Calculated properties

At the ωB97X-D3(BJ) level, the transition state of the gas-phase reaction Al(CH3CH(CH3)O)(CH3)2 + Si(OH)3(Si(OH)3) → Al(Si(OH)3)(CH3)2 + Si(OH)3(OCH(CH3)2) (singlet path, step 1 of 2; second reactant: a molecular model of an oxygen vacancy, which is an Si-Si bond; surface modeled: silica) (remark: another of the model's groups binds in the highest saddle, which may lie too low) shows an abs(ν_imag) of 154 1/cm, a r(Al–O) for the extra bond linking the two reactants of 1.84 Å, an Al-O Mayer bond order (extra bond between the reactants) of 0.74 and a Hirshfeld fragment charge (first reactant) of 0.13 e. At the optB88-vdW//rev-vdW-DF2 level, *CH3O → *HCHO + *H over Mo(321) (remark: not checked against measurements) shows an energy change of the surface reaction, each species adsorbed on its own of -0.03 eV. According to r²SCAN with semicore states, an O atom (bonded to 1 In and 3 Zn at 1.93 to 2.31 Å) in a-InGaZnO4 at a low density of 5.24 g/cm³ (defect-free, quenched sample 8) (remark: such values missed their lab check; a learned potential made the glass) has a ¹⁷O NMR quadrupolar coupling parameter C_Q of 1.68 MHz. At the RPBE level, a single Au atom adsorbed on clean TiN(111) with Ti as the outermost layer (remark: the same calculation in r2SCAN+rVV10 missed its lab check on metal adatoms; the program warned about an electronic state; the slab's magnetism may be an artefact) shows a ΔE_ads from the free atom (negative = exothermic) of -3.587 eV.